1. splitting of surface-bound AlCl3 into surface-bound AlCl2 and Cl on the Al/Sc-terminated (111) face of Al3Sc already carrying 4.3 N(CH3)2 adsorbates per square nanometer, 1.16 nm² of surface per periodic cell: r2SCAN+rVV10//rev-vdW-DF2 (remark: the same calculation in rev-vdW-DF2 missed its lab check on clean surfaces' barriers; the layer rearranges into a higher form than its reference, and a lower one may exist; the saddle has no imaginary mode on a rigid slab; the surface itself rearranges) activation barrier relative to the adsorbed reactant 0.42 eV
2. freestanding (001)-oriented ZrO2 thin film 6 cation layers thick, cut from the ferroelectric orthorhombic Pca2_1 phase, polarization along the c axis, 1×2 cell, 2 added OH⁻ ions on the positive face and 2 added H⁺ ions on the negative face, 1 Ge_Zr in the 53 Å² cell, dopants in the middle layers: r2SCAN+rVV10 (remark: not checked against measurements) mean bond-vector displacement upon doping in cation plane 1, counted from the positive polarization face 0.04 Å, mean bond-vector displacement upon doping in cation plane 2, counted from the positive polarization face 0.06 Å, mean bond-vector displacement upon doping in cation plane 3, counted from the positive polarization face 0.21 Å, mean bond-vector displacement upon doping in cation plane 4, counted from the positive polarization face 0.27 Å, mean bond-vector displacement upon doping in cation plane 5, counted from the positive polarization face 0.12 Å, mean bond-vector displacement upon doping in cation plane 6, counted from the positive polarization face 0.08 Å
3. NbN (P-6m2, no. 187), Sn_i defect: PBEsol on r2SCAN geometries (remark: not checked against measurements; it pushes an atom of N off its site) heat of solution of Sn from bulk tin 13.81 eV
4. a-SiO2 terminated by OSi(CH3)3 (2.1 nm⁻²) and OH (2.1 nm⁻²), surface Si atom (bonded to O and 2 C, and to O of the adsorbate; 1.3 Å below the adsorbate-free surface's top heavy atom) beside reacted tBuCOOH (turned into C6H13O2 (with CH3 from the slab, on Si)), adsorbed at a surface density of 0.69 × 10¹⁴ per cm²: HSE06 ΔSCF on r2SCAN+rVV10 geometries (remark: its lab check passed, but had no case like this; one small patch, and a learned potential made the glass; the surface is metastable, as it has a lower form; other products may be lower) Si 2p3/2 core-level binding energy (CLBE, from the surface's pre-adsorption vacuum level, aligned to one measured peak) 106.15 eV, ΔEB(Si 2p3/2) relative to the substrate line -2.27 eV
5. O vacancy with added 2 H near the interface of La-doped HfO2/SiO2 on Si(001), 0.2 Å into amorphous HfO2 from interface 2, the first SiO2/HfO2 interface: HSE06 (remark: one site in one model; not checked against measurements) Eb relative to 2 free H atoms (positive if bound), at fixed charge q = +1 4.40 eV, Eb relative to 2 free H atoms (positive if bound), at fixed charge q = 0 5.32 eV
6. W(110)/Al0.67Sc0.33N(0001)/Pt(111) capacitor, listed top to bottom, with wurtzite Al0.67Sc0.33N, short-circuited, 8 cation planes thick, ordered alloy with zigzag chains of the rarer cation, fcc Pt and bcc W strained to fit the film, abrupt single-domain model, polarized toward the top interface, planes counted from the interface that the polarization points away from: r2SCAN+rVV10 (remark: not checked against measurements; an electrode reconstructed) mean QTAIM charge of the cations in cation plane 7 2.22 e, mean QTAIM charge of the cations in cation plane 8 2.10 e
7. Zn0.67Mg0.33O (wurtzite), Ca content 16.7% of cation sites, zero external stress, random alloy modelled by one Zn24Mg16Ca8O48 SQS: r2SCAN (remark: not checked against measurements) ε⊥^S (static, E ⊥ c) 7.28, static dielectric tensor component ε33 at fixed strain 8.87
8. S-substitutional Si in freestanding ML 1T-ZrS2: r2SCAN+rVV10 + SOC (remark: a carrier spreads over the cell; such values missed their lab check) (0/−2) level relative to the valence band maximum 1.56 eV, (0/−2) level's depth below the conduction band minimum -0.07 eV, (0/-2) charge transition level relative to the vacuum level -5.20 eV
9. dissociation of adsorbed O2 into 2 O adatoms on Ir(111) at a Cp coverage of 1.9 nm⁻², 1.61 nm² of surface per periodic cell: rev-vdW-DF2 (remark: this method missed its lab check on clean surfaces' barriers; an adsorbed state may be short-lived; the layer has a lower arrangement that the search missed) activation barrier relative to the adsorbed reactant 0.06 eV
10. formation of [Hf(C2H5O2)(OH)5]²⁻ from [Hf(OH)6]²⁻ and C2H6O2 in aqueous solution with release of H2O, ligand, in any protonation state: ethylene glycol: ωB97M-V/SMD//B3LYP-D4 with 12 explicit outer waters (remark: not checked against measurements, and ωB97M-V/SMD's mean absolute error on binding constants is 2.5 log units; a structure keeps a stray imaginary mode) log10 equilibrium constant (25 °C) 1.3, ΔG°_rxn(25 °C) -7.3 kJ/mol
11. Ge substituting for Ta in amorphous Ta4N, site average: r2SCAN (remark: a learned potential made the glass) Bader partial charge of germanium -0.89 e, Bader atomic volume of Ge 18.9 Å^3, μ(Ge) 0 μB, distance from Ge to its nearest neighbor 2.49 Å
12. the gas-phase protolysis SiH2I2 + CH3CH(CH3)OH → SiHI2OCH(CH3)2 + H2: PBE0-D3(BJ)//ωB97X-D3(BJ) ΔrH(298 K) -97.3 kJ/mol
13. a-In–Ga–Zn–O with cation ratio In:Ga:Zn = 1:3:2, O atom (bonded to 1 In and 2 Ga; 2.77 Å from the defect) at an O vacancy (charge +2; the missing O was bonded to 1 In and 2 Ga; nearest metals Ga at 2.4 Å, In at 2.5 Å, Ga at 2.5 Å, Zn at 2.9 Å and Zn at 3.3 Å): HSE06 on r2SCAN geometries (remark: such values missed their lab check; a learned potential made the glass) nuclear quadrupole coupling constant C_Q of ¹⁷O 6.18 MHz
14. otherwise clean GaAs(001)-β2(2×4), reaction C(CH3)3* → H* + CH2C(CH3)2(g) (β-hydride elimination; the group's β H atom goes to the As atom that bore the alkyl) at the two atoms of one dimer (As-C(CH3)3 and bare As), the dimer is a top one, 2.55 nm² cell: HSE06-D3(BJ)//r2SCAN+rVV10 (remark: not checked against measurements; a higher saddle may lie on the way; a lower path may exist; other bonds change too; the saddle covers only part of the step; the surface rearranged as it relaxed) ΔE‡ 1.93 eV, barrier for the back reaction of the adsorbed products 0.69 eV
15. Ti diffusion within the Σ5 symmetric tilt grain boundary with (310) boundary plane and [001] tilt axis in fcc Rh: r2SCAN (remark: this method missed its lab check) segregation energy from the energetically most favorable site in bulk rhodium (negative if exothermic) -0.17 eV
16. W (Pm-3n, no. 223), Pd_W defect, lowest-energy inequivalent site: RPBE on r2SCAN geometries (remark: not checked against measurements) heat of solution of Pd from bulk palladium 0.58 eV